Simulation summary

TiSiO4 (space group P21), (001) surface, 4.8 Å film; PBEsol; conduction band minimum below the vacuum level 5.25 eV